Compound	Symmetry	System	Functional	Remark	Result
hexagonal Mg-Ni compound Mg5Ni	P-62m, No. 189	V(Mg)^0 center (next to 10 Mg and 2 Ni), 36-atom host supercell	HSE06	-	density of states within about 0.4 eV of the Fermi level 0.358 states/eV per atom
monoclinic Hf-Fe-Ga compound Hf3Fe8Ga	Cm, No. 8	V(Fe)^0 center (site 3 of 4), supercell size: 36 atoms, reference: pure elements	MS1	doubtful: it includes the strain energy of another functional's geometry	defect formation energy 2.89 eV
gallium aluminum sulfide (GaAlS3)	-	Ga(Al)^0 center in a sheet, 20-atom host supercell	HSE12s	-	ionization potential 7.49 eV
triclinic AlIn5As4Sb2	P1, No. 1	Al(As)^0 center (site 2 of 4), 24-atom host supercell	r2SCAN	-	calculated gap between filled and empty levels 0.000 eV
tetragonal Ag-Cu compound Ag7Cu	P4/mmm, No. 123	-	r2SCAN	-	lattice constant a 2.874 Å; lattice constant c 16.04 Å; density 10.26 g/cm³; mean distance to the nearest neighbour 2.803 Å; shortest distance between two atoms 2.684 Å
tetragonal Mg-Ir-Zn compound MgIrZn2	I4/mmm, No. 139	Ru(Ir) center, 1/9 substitution	HISS	-	density of states within about 0.4 eV of the Fermi level 0.275 states/eV per atom
hafnium triselenide (HfSe3)	-	I(Se) center (3-fold site) in a sheet, 1/48 substitution	HSE06	doubtful: it includes the strain energy of another functional's geometry	substitution energy 0.81 eV
Ba2Pt5Au5	Pmmm	Ag substituting for Au (6-fold site), 1 in 10	LDA	-	density of states within about 0.4 eV of the Fermi level 0.453 states/eV per atom